Computed values

hexagonal C2SiTa3 (#194), iodine in an interstitial position by DFT (r2SCAN) → ΔM_tot of the cell on adding one I atom 0.00 Bohr magnetons